Simulation summary

Task: estimate the r2SCAN+rVV10 result for a C atom (in a molecule with no bond to the surface; bonded to 2 H, N and C; one of 2 alike) of intact adsorbed SiMe3(NEt2) on hydroxylated α-Al2O3(0001) surface with 15.3 bridging OH groups per nm² (coverage 0.73 × 10¹⁴ cm⁻²).
Answer: minimum bond distance r_min(C–H) 1.09 Å, max. C-H bond distance 1.10 Å, C–N bond length 1.47 Å, C–C bond length 1.53 Å and vertical distance above the highest heavy atom of the adsorbate-free surface 2.9 Å